Computed values

isolated neutral Nb–Te atom pair, lowest electronic state found, head-on collision, vs. center-of-mass energy by scalar-relativistic MP2 (remark: not checked against measurements) => classical turning point at 1000 eV 0.706 angstrom, classical turning point at 3000 eV 0.503 angstrom
isolated neutral N–Ga atom pair, lowest electronic state found, head-on collision, vs. center-of-mass energy by scalar-relativistic Hartree-Fock (remark: not checked against measurements) => classical turning point at 3000 eV 0.2354 angstrom
isolated neutral Pd–In atom pair, lowest electronic state found, head-on collision, vs. center-of-mass energy by scalar-relativistic r2SCAN (remark: not checked against measurements) => classical turning point at 1 eV 1.923 angstrom, classical turning point at 3 eV 1.844 angstrom, classical turning point at 10 eV 1.682 angstrom, classical turning point at 30 eV 1.478 angstrom, classical turning point at 100 eV 1.214 angstrom, classical turning point at 300 eV 0.957 angstrom
isolated neutral C–Sr atom pair, lowest electronic state found, head-on collision, vs. center-of-mass energy by scalar-relativistic CCSD(T) (remark: not checked against measurements) => classical turning point at 1 eV 1.749 angstrom, classical turning point at 3 eV 1.550 angstrom, classical turning point at 10 eV 1.299 angstrom, classical turning point at 30 eV 1.067 angstrom, classical turning point at 100 eV 0.827 angstrom, classical turning point at 300 eV 0.602 angstrom
isolated neutral Na–Si atom pair, lowest electronic state found, head-on collision, vs. center-of-mass energy by scalar-relativistic r2SCAN (remark: not checked against measurements) => classical turning point at 1 eV 1.890 angstrom, classical turning point at 3 eV 1.715 angstrom, classical turning point at 10 eV 1.385 angstrom, classical turning point at 30 eV 1.059 angstrom, classical turning point at 100 eV 0.789 angstrom, classical turning point at 300 eV 0.581 angstrom
an isolated pair of neutral As and Te atoms, lowest electronic state found, head-on collision, by centre-of-mass energy by scalar-relativistic PBE0 (remark: not checked against measurements) => classical turning point at 1 eV 1.884 angstrom, classical turning point at 3 eV 1.813 angstrom, classical turning point at 10 eV 1.656 angstrom, classical turning point at 30 eV 1.440 angstrom, classical turning point at 100 eV 1.155 angstrom, classical turning point at 300 eV 0.909 angstrom
isolated neutral Fe–Tl atom pair, lowest electronic state found, head-on collision, vs. center-of-mass energy by scalar-relativistic LDA (remark: not checked against measurements; lacks spin-orbit coupling, which matters here) => classical turning point at 1 eV 1.910 angstrom, classical turning point at 3 eV 1.815 angstrom, classical turning point at 10 eV 1.631 angstrom, classical turning point at 30 eV 1.408 angstrom, classical turning point at 100 eV 1.132 angstrom
isolated neutral C–Nb atom pair, lowest electronic state found, head-on collision, vs. center-of-mass energy by scalar-relativistic LDA (remark: not checked against measurements) => classical turning point at 1 eV 1.259 angstrom, classical turning point at 3 eV 1.225 angstrom, classical turning point at 10 eV 1.138 angstrom, classical turning point at 30 eV 1.002 angstrom, classical turning point at 100 eV 0.803 angstrom, classical turning point at 300 eV 0.602 angstrom